Simulation summary

Ru2Br3I3 (space group Amm2) / PBE+D3(BJ) / N(E) within ~0.4 eV of EF: 0.648 states/eV per atom
Ti5Ge3 (space group P6_3/mcm), Ti-site vanadium (8-fold site), dopant: V, 5% / DFT-PBEsol / N(E) within ~0.4 eV of EF: 0.725 states/eV per atom
Co2Zn11 (space group I-43m) / DFT-PBEsol (remark: doubtful) / N(E) within ~0.4 eV of EF: 0.410 states/eV per atom
TiSe (space group P6_3/mmc), neutral B_i, supercell size: 36 atoms / DFT (r2SCAN) / N(E) within ~0.4 eV of EF: 0.592 states/eV per atom